First-principles data

1. ordered Zr0.2Ti0.8N in C2/m: PBE compression modulus 261 GPa
2. ThBe2C2 in P-3m1: r2SCAN theoretical band-gap energy 0.48 eV